DFT results

When Ga3 Ni8 Ti1 (No. 51) is calculated with DFT-r2SCAN, the formation energy per atom is -0.38 eV per atom.

When B1 O2 Tl1 (No. 76) is calculated with DFT-r2SCAN, the formation energy per atom is -1.97 eV per atom.